- tetragonal Pd4Nb (space group I4/m): r2SCAN meta-GGA atomic volume 15.2 Å³ per atom